Computed values

Calculations on the (10-10) ordered Hf0.75Zr0.25N surface [P-6m2, hexagonal] with r²SCAN yield a surface energy of 2.22 J/m2.